Calculated properties

Formula	System	Theory	Remark	Result
Ga interstitial near the amorphous Al2O3/amorphous InGaZn4O7 interface	4.7 Å into the amorphous Al2O3 from interface 1, bonded to 5 O at charge +3, bonded to 1 Al + 2 O at charge +1	HSE06 hybrid DFT	one site in one model; not converged with the cell's size; this method missed its lab check	effective correlation energy U (charge +2) -1.43 eV
C atom in an interstitial position near the boundary between nitrided SiO2 and 4H-SiC polar faces	2.2 Å into the amorphous SiO2 from interface 2, the C face, (000-1), of 4H-SiC against nitrided SiO2, bonded to 1 O + 1 Si at charge +2, bonded to 1 O + 2 Si at charge -2	HISS	one site in one model; includes a wider rearrangement of the stack; not converged with the cell's size; the same calculation in HSE06 missed its lab check	effective correlation energy U (charge +1) -1.22 eV